Simulation summary

Formula	System	Functional	Remark	A_iso(⁴⁷Ti) [MHz]	Dipolar hyperfine constant T for ⁴⁷Ti (A∥ = a_iso + 2T) [MHz]
anatase TiO₂	Ni substituting for Ti (Ni(Ti)), charge +1, spin 1/2, about Cs symmetry, nucleus: Ti with 6 O at 1.93 to 1.98 Å, 5.55 Å from the atom with the most spin	HSE06	hardly checked against measurements for such a metal; a lower, rearranged state exists	0.58	0.11